OFR2 run on GaPt12Sn3 in P4/mmm, no. 123, neutral Sn antisite on the Pt site (site 2 of 5), 32-atom supercell, elemental reference states (remark: doubtful: it includes the strain energy of another functional's geometry) finished: ΔEf = 2.45 eV
mBEEF run on Ba2O6ReYb in Fm-3m, no. 225, neutral Yb vacancy, 40-atom supercell, elemental reference states (remark: doubtful: it includes the strain energy of another functional's geometry) finished: ΔEf = 5.06 eV
DFT (r2SCAN) run on Ga5Al3As6Sb2 in Pm, neutral Ga-on-Sb antisite (next to 1 Al and 3 Ga), 32-atom cell, from the pure elements (remark: doubtful) finished: ΔEf = 1.50 eV
DFT (r2SCAN) run on GeMg2Rh4Sn in P4/mmm, no. 123, neutral C interstitial, 32-atom supercell, elemental reference states finished: ΔEf = 3.20 eV
hybrid DFT (HSE06) run on α′-AlH3, neutral H vacancy (site 4 of 4), 72-atom supercell, Al-rich conditions (remark: doubtful: it includes the strain energy of another functional's geometry) finished: ΔEf = 1.33 eV
hybrid DFT (HSE06) run on GaIn2N3 in Cc, no. 9, neutral O interstitial, 36-atom supercell, elemental reference states (remark: doubtful: it includes the strain energy of another functional's geometry) finished: ΔEf = 1.04 eV
r2SCAN+rVV10 run on Cl6K4Mn in Im-3m, no. 229, neutral Cl vacancy, 44-atom supercell, elemental reference states finished: ΔEf = 4.61 eV
hybrid DFT (HSE06) run on AlHf4N2Zn in P-6m2, no. 187, neutral N vacancy, 32-atom supercell, elemental reference states (remark: doubtful: it includes the strain energy of another functional's geometry) finished: ΔEf = 4.57 eV
DFT (r2SCAN) run on BaFeSi3 in I4mm, neutral Fe vacancy, 25-atom cell, from the pure elements finished: ΔEf = -1.36 eV
DFT (r2SCAN) run on As6In8PSb in Pmm2, no. 25, neutral In vacancy (next to 2 As, 1 P and 1 Sb), 32-atom supercell, elemental reference states (remark: doubtful) finished: ΔEf = 2.95 eV
MACE-MPA-0 (machine-learned potential) run on AlAuHf in P-6m2, no. 187, neutral Al vacancy, 36-atom supercell, elemental reference states finished: ΔEf = 1.97 eV
hybrid DFT (HSE06) run on Ga4Mg7 in P-6m2, no. 187, neutral Mg self-interstitial, 33-atom supercell, Mg-rich conditions (remark: doubtful: it includes the strain energy of another functional's geometry) finished: ΔEf = 0.80 eV
hybrid DFT (HSE06) run on Ag5CaLa4 in P4/mmm, no. 123, neutral Ca antisite on the La site (site 1 of 2), 40-atom supercell, elemental reference states (remark: doubtful: it includes the strain energy of another functional's geometry) finished: ΔEf = 0.03 eV
SevenNet-l3i5+D3(BJ) (machine-learned potential) run on In8S2Se3Te3 in Pm, no. 6, neutral S antisite on the In site (site 8 of 8), 32-atom supercell, elemental reference states (remark: doubtful) finished: ΔEf = 1.24 eV
r2SCAN+D3(BJ) run on TiTe in P4/nmm, neutral N interstitial, 32-atom cell, Te-rich finished: ΔEf = -1.32 eV
DFT (PBEsol) run on In3AlP2Sb2 in Amm2, neutral P-on-Sb antisite (next to 2 Al and 2 In), 32-atom cell, from the pure elements finished: ΔEf = -0.29 eV